Mg3Rh4B2 (P2/m, No. 10) | r2SCAN (remark: metallic, and in good metals electrons carry most of the heat) | Pugh's ratio B/G 2.09 | speed of sound (longitudinal) 5.63 km/s | transverse sound velocity 3.04 km/s | mean sound velocity v_m 3.39 km/s | Debye temperature T_D 430 K | κ_L,min 1.2 W/(m·K)
YAgPb (P-62m, No. 189) | r2SCAN (remark: metallic, and in good metals electrons carry most of the heat) | Pugh's ratio B/G 2.00 | speed of sound (longitudinal) 3.65 km/s | transverse sound velocity 2.00 km/s | mean sound velocity v_m 2.23 km/s | Debye temperature T_D 228 K | κ_L,min 0.50 W/(m·K)
Ca4Zn2In (R-3m) | r2SCAN (remark: metallic, and in good metals electrons carry most of the heat) | Pugh's ratio B/G 1.83 | speed of sound (longitudinal) 3.77 km/s | transverse sound velocity 2.12 km/s | mean sound velocity v_m 2.36 km/s | Debye temperature T_D 229 K | κ_L,min 0.47 W/(m·K)
K2Cu(SO4)2·6H2O (P2_1/c, No. 14) | r2SCAN | Pugh's ratio B/G 2.33 | speed of sound (longitudinal) 4.33 km/s | transverse sound velocity 2.26 km/s | mean sound velocity v_m 2.53 km/s | Debye temperature T_D 345 K | κ_L,min 1.0 W/(m·K)
Mg(BC4N4)2·2H2O (I-42d, No. 122) | r2SCAN+rVV10 | Pugh's ratio B/G 3.24 | speed of sound (longitudinal) 4.85 km/s | transverse sound velocity 2.27 km/s | mean sound velocity v_m 2.55 km/s | Debye temperature T_D 317 K | κ_L,min 0.91 W/(m·K)
SrBr2 (Pnma, No. 62) | r2SCAN+rVV10 | Pugh's ratio B/G 2.14 | speed of sound (longitudinal) 3.06 km/s | transverse sound velocity 1.64 km/s | mean sound velocity v_m 1.84 km/s | Debye temperature T_D 169 K | κ_L,min 0.34 W/(m·K)
Ga2S3 (R-3m, No. 166) | r2SCAN+rVV10 | Pugh's ratio B/G 1.75 | speed of sound (longitudinal) 4.47 km/s | transverse sound velocity 2.54 km/s | mean sound velocity v_m 2.83 km/s | Debye temperature T_D 316 K | κ_L,min 0.75 W/(m·K)
MgNiIr (Imma) | r2SCAN (remark: metallic, and in good metals electrons carry most of the heat) | Pugh's ratio B/G 2.29 | speed of sound (longitudinal) 5.14 km/s | transverse sound velocity 2.70 km/s | mean sound velocity v_m 3.02 km/s | Debye temperature T_D 369 K | κ_L,min 0.99 W/(m·K)
AgB3O5 (Pna2_1, No. 33) | r2SCAN | Pugh's ratio B/G 2.84 | speed of sound (longitudinal) 6.45 km/s | transverse sound velocity 3.16 km/s | mean sound velocity v_m 3.55 km/s | Debye temperature T_D 486 K | κ_L,min 1.5 W/(m·K)
Tl3Sc2SbS6 (C2/m) | r2SCAN | Pugh's ratio B/G 1.79 | speed of sound (longitudinal) 3.99 km/s | transverse sound velocity 2.26 km/s | mean sound velocity v_m 2.51 km/s | Debye temperature T_D 259 K | κ_L,min 0.57 W/(m·K)
Zr3Au2Al4 (C2/m, No. 12) | r2SCAN (remark: metallic, and in good metals electrons carry most of the heat) | Pugh's ratio B/G 1.84 | speed of sound (longitudinal) 5.33 km/s | transverse sound velocity 2.99 km/s | mean sound velocity v_m 3.33 km/s | Debye temperature T_D 376 K | κ_L,min 0.91 W/(m·K)
HfCoIrIn (F-43m, No. 216) | r2SCAN (remark: metallic, and in good metals electrons carry most of the heat) | Pugh's ratio B/G 2.29 | speed of sound (longitudinal) 4.56 km/s | transverse sound velocity 2.40 km/s | mean sound velocity v_m 2.68 km/s | Debye temperature T_D 315 K | κ_L,min 0.81 W/(m·K)